Simulation summary

## Be-substituted rocksalt CaO (2 Be_Ca per 16-f.u. cell), single stress-free SQS, space group P-1, pseudocubic axes a ≤ b ≤ c, single-domain response at 0 K and constant strain
DFT (LDA) results
remark: the same calculation in r2SCAN+rVV10 missed its lab check
mean static permittivity: 12.8
static permittivity along a: 12.6
static permittivity along b: 12.6
static permittivity along c: 13.1

## reaction H2* + Cl* → HCl* + H* on Ni-terminated δ-Ni2Si(100) (axes b < a < c) precovered with 5.7 Cl per nm², cell cross-section 1.05 nm^2
harmonic transition-state theory on r2SCAN+rVV10//rev-vdW-DF2 results
remark: the same calculation in rev-vdW-DF2 missed its lab check on clean surfaces' barriers
log10 of the forward rate constant in s⁻¹ (200 °C, per site at unit coverages): 1.1
log10 of the forward rate constant in s⁻¹ (300 °C, per site at unit coverages): 3.1
log10 of the forward rate constant in s⁻¹ (400 °C, per site at unit coverages): 4.5

## amorphous Ga-Zn mixed oxide with a molar Ga-to-Zn ratio of 2:1, Ga atom (neighbours O at 1.84, 1.85, 1.86, 1.99 and 2.16 Å; nearest metal Zn at 2.98 Å; 4.64 Å from the defect) at an O vacancy (charge +1; the missing O was bonded to 3 Ga; nearest metals Ga at 1.6 Å, Ga at 2.1 Å, Ga at 2.2 Å, Ga at 3.1 Å and Zn at 3.3 Å)
LAK on r2SCAN geometries results
remark: not checked against measurements; a learned potential made the glass; the isotropic part lacks core polarization; this form is never the stable one in HSE06
isotropic ⁶⁹Ga hyperfine coupling: 30.5 MHz
principal ⁶⁹Ga hyperfine value (smallest in size): 28.2 MHz
principal ⁶⁹Ga hyperfine value (middle in size): 28.5 MHz
principal ⁶⁹Ga hyperfine value (largest in size): 34.8 MHz

## gas-phase ligand exchange Rh(Me-amd)(CO)2 + Zn(C2H5)2 → Rh(C2H5)(CO)2 + Zn(Me-amd)(C2H5), Me-amd: N,N'-dimethylacetamidinate
transition-state theory with Eckart tunneling on PW6B95-D3(BJ)//ωB97X-D3(BJ) results
remark: not checked against measurements; overstated, as the saddle lies below the reactants
log10 of the rate constant in cm³ molecule⁻¹ s⁻¹ (100 °C, high-pressure limit): -16.9
log10 of the rate constant in cm³ molecule⁻¹ s⁻¹ (200 °C, high-pressure limit): -16.8
log10 of the rate constant in cm³ molecule⁻¹ s⁻¹ (300 °C, high-pressure limit): -16.7
log10 of the rate constant in cm³ molecule⁻¹ s⁻¹ (400 °C, high-pressure limit): -16.6

## TaC (space group Fm-3m), Cd migration by the vacancy mechanism, on C's site, paired with a vacancy of C, rich limits set by the pure elements or spontaneous vacancies, ignoring other compounds
optB86b-vdW on r2SCAN geometries results
remark: the same calculation in r2SCAN missed its lab check; diffusion in real samples may be far faster
activation energy of diffusion with equilibrium vacancies (Ta-rich): 3.03 eV
activation energy of diffusion with equilibrium vacancies (C-rich): 3.62 eV

## gas-phase reaction Mo(CO)5 + B(OH)(OSiH3)2 → MoH(OB(OSiH3)2)(CO)5, second reactant: a molecular model of boron's hydroxyl; surface modeled: silica
ωB97X-D3(BJ) results
remark: the path may end in a higher isomer of the product
zero-point contribution to the reaction enthalpy: -7.6 kJ/mol

## amorphous In-Ga-Zn-O (In:Ga:Zn = 1:3:6), O atom (bonded to 4 Zn; to 3 Zn without the defect; 2.78 Å from the defect) at an O vacancy holding one H (charge -1; as H on metal; the missing O was bonded to 1 Ga and 3 Zn; nearest metals Zn at 1.7 Å, Ga at 1.8 Å, Zn at 2.1 Å, Zn at 2.1 Å and Ga at 3.4 Å)
DFT-r2SCAN results
remark: not checked against measurements; a learned potential made the glass; it may ionize in a larger cell; metals trap two of the electrons, and in HSE06 such forms are almost never as stable as charge +1; without the cell's charged background, about 0.2 eV higher per unit of positive charge; with the core hole its sign may differ
initial-state O 1s binding-energy shift (relative to its element's mean in the defect-free film): -0.46 eV
initial-state O 1s binding-energy shift (relative to the same atom without the defect): 0.38 eV

## polar Pca2₁ phase of Hf0.5Zr0.5O2 with 6.25 cat.% Al and 6.25 cat.% Ta, (001)-oriented film at 0% biaxial strain, single Hf14Zr14Al2Ta2O64 special quasirandom structure, lowest unconstrained polarization-switching path found for 32 formula units
r2SCAN+rVV10 results
remark: not checked against measurements
switching barrier: 31.6 meV per formula unit

## elementary step SiH2N(CH3)2* → N(CH3)2* + SiH2* on Ti5Si3(0001) with mixed Si/Ti termination
rev-vdW-DF2 results
remark: not checked against measurements; the program warned about an electronic state
reaction energy (each species adsorbed separately): 0.06 eV

## amorphous Si3N4 terminated with 4.3 F and 4.3 NH per nm², surface N atom (bonded to H and 2 Si, and to Hf of the adsorbate; 0.7 Å below the adsorbate-free surface's top heavy atom) beside intact adsorbed Hf(NMe2)4, coverage = 0.86/nm2
r2SCAN ΔSCF on r2SCAN+rVV10 geometries results
remark: its lab check passed, but had no case like this; one small patch, and a learned potential made the glass; the surface is metastable, as it has a lower form
core-level N 1s binding energy (from the vacuum level of the adsorbate-free surface, calibrated to one measured line): 403.06 eV
core-level N 1s binding-energy shift (relative to the substrate's own line): 0.25 eV
initial-state part of the N 1s shift (relative to the substrate's own line): 0.21 eV
final-state (screening) part of the N 1s shift (relative to the substrate's own line): 0.04 eV

## c-silicon, Pt on a lattice site paired with Sn on a lattice site (PtSi–SnSi), charge -1, spin 1/2, about C1 symmetry, nucleus: Si with 1 Pt at 2.31 Å and 3 Si at 2.32 to 2.38 Å, 2.31 Å from the atom with the most spin
DFT-HSE06 results
remark: sensitive to the k-mesh
net spin on the atom (in its Voronoi cell): 0.141 electrons
net s spin on the atom (in its PAW sphere): 0.010 electrons
net p spin on the atom (in its PAW sphere): 0.045 electrons
net d spin on the atom (in its PAW sphere): 0.002 electrons

## Mn in fcc Ir (at the Σ3 (111)[1-10] coherent twin STGB), 1.3 at/nm² of solute
DFT-r2SCAN results
remark: this method missed its lab check
segregation energy from its most stable site in bulk Ir (negative if bound) (most stable site): -0.14 eV

## VSi2 (space group P6222), B migration by the interstitial mechanism
PBEsol on rescaled r2SCAN geometries results
remark: not checked against measurements; reaching this path from the most stable site may cost more
migration barrier for diffusion in three dimensions (without zero-point energy): 2.30 eV
migration barrier for diffusion in three dimensions (with zero-point energy from r2SCAN): 2.26 eV

## amorphous In-Zn mixed oxide with a molar In-to-Zn ratio of 2:1, O atom (bonded to 4 In; 3.21 Å from the defect) at an O vacancy holding one H (charge +1; as H on metal; the missing O was bonded to 2 In and 1 Zn; nearest metals Zn at 1.8 Å, In at 2.1 Å, In at 2.6 Å, In at 3.7 Å and Zn at 3.8 Å)
LAK on r2SCAN geometries results
remark: such values missed their lab check; a learned potential made the glass; includes a lasting rearrangement of the glass
quadrupole coupling C_Q of ¹⁷O: -2.51 MHz

## (111) facet of In2O3 in the bixbyite structure, hydroxylated to 3.4 bridging OH per nm², C atom (in C2F3O2; bonded to 2 O and C) of the adsorbed product of the step OH* + CF3COOH → O2CCF3* + H2O, coverage = 0.56/nm2
r2SCAN ΔSCF on r2SCAN+rVV10 geometries results
remark: not checked against measurements; the product may have lower forms; less sure, as electrons probably drifted into a level that the hole pulls down
core-level C 1s binding-energy shift (relative to C bonded to 2 O and C in gaseous CF3COOH): -3.03 eV
final-state (screening) part of the C 1s shift (relative to C bonded to 2 O and C in gaseous CF3COOH): -2.06 eV

## reaction Pt(CH3)2(cod)* → Pt(cyclo[CH2CH2CHCHCH2CHCHCH])(CH3)2* + H* on Pt(111), cod: 1,5-cyclooctadiene
optB88-vdW//rev-vdW-DF2 results
remark: this method puts whole depositions too far uphill; an adsorbate's ring lies on the surface, and has nearly left its metal
reaction energy (each species adsorbed separately): -0.33 eV

## rutile stannic oxide (space group #136), substitutional Ir impurity at the Sn site (IrSn), charge +1, spin 1, about D2h symmetry, nucleus: Ir with 6 O at 1.94 to 1.97 Å, part of the defect and with the most spin
DFT-HSE06 results
remark: transition-metal guests' couplings missed their lab check; much of the isotropic part may be the PAW potential's error; the PAW potential made test molecules' isotropic parts too large; the orbital term is left out, and may be large; the isotropic part lacks core polarization; in a test radical the isotropic part was over 25% off the all-electron value
principal ¹⁹³Ir hyperfine value (smallest in size): -59.4 MHz
principal ¹⁹³Ir hyperfine value (middle in size): -91.5 MHz
principal ¹⁹³Ir hyperfine value (largest in size): -92.0 MHz

## cubic Ge (germanium) (space group #227), Pt on Ge's site at the 30° Shockley partial, Burgers vector 1/6⟨112⟩, line along ⟨110⟩, glide plane (111), core structure: glide set, with its core atoms paired along the line, one defect per 16.1 Å of line
HSE06 on r2SCAN geometries results
remark: the same calculation in r2SCAN missed its lab check in Si; an electronic state is unsure
binding energy to the dislocation (positive if they attract, Fermi level at mid-gap, charge -1 at the core and 0 in the bulk): 1.11 eV
binding energy to the dislocation (positive if they attract, charge 0): 1.02 eV
binding energy to the dislocation (positive if they attract, charge -1): 1.19 eV

## the gas-phase dissociative electron attachment e⁻ + PdCp2 → PdCp + Cp⁻
r2SCAN-D4//ωB97X-D3(BJ) results
remark: not checked against measurements; a ground state's spin is unsure; a structure keeps a stray imaginary mode
thermochemical threshold energy at 0 K: 1.03 eV

## cubic diamond (carbon), S on a lattice site paired with H at an interstitial site (S_C–H_i), charge +1, C3v symmetry, atom: the defect's H, with 1 S as neighbours
DFT-r2SCAN results
on-site force constant (stiffest axis, with all other atoms held): 36.3 eV/Å²
on-site force constant (middle axis, with all other atoms held): 13.9 eV/Å²
on-site force constant (softest axis, with all other atoms held): 13.6 eV/Å²
harmonic zero-point energy with H less that with D: 125 meV

## gaseous Pd(OH), name: hydroxopalladium
binary-encounter-Bethe (BEB) theory on G0W0 levels//ωB97X-D3(BJ) results
remark: not checked against measurements
peak total electron-impact ionization cross section: 9.39 Å²
electron energy at the peak of the ionization cross section: 82 eV

## Cl2 adsorbed on hydroxylated wurtzite ZnO(0001), with 5.6 bridging OH per nm², coverage 0.92 per nm², intact
ωB97M-V//r2SCAN+rVV10 results
remark: not checked against measurements; partly dissociated, with a bond stretched by over 18%; the slab has an unscreened polarization field; at best metastable, as a reacted form is lower in r2SCAN+rVV10; a bond of the surface opens
adsorption energy (negative if bound): -0.72 eV

## α-cristobalite SiO2(101) with 4.9 single silanols per nm², band of the O-H stretch of weakly hydrogen-bonded OH bonded to Si (the lower in wavenumber of 2 such; one mode per cell) at the reacting site before the step O-HfBr3* + NH3 → O-HfBr2(NH2)* + HBr (earlier: HfBr4 binds at O-H and loses Br as HBr), 1.6 nm² cell
rev-vdW-DF2 results
remark: not checked against measurements
infrared intensity (per cell, field normal to the surface): 130 km/mol

## Si28B6P4O75 model of BPSG with three B and two P for every 14 Si, reaction P-O + HCl → P-Cl + H-O of one molecule with one P-O bond, one reaction site chosen for a low transition state: 1.57 Å bond, attacked P 4-fold coordinated by O, leaving O linked to 1 P and 1 Si at 151° from the bond
r2SCAN on r2SCAN+rVV10 geometries results
remark: the same calculation in r2SCAN+rVV10 missed its lab check on reaction energies; the glass is a bond-switching model
reaction energy (from the free gas and the empty glass, negative if favourable): 0.09 eV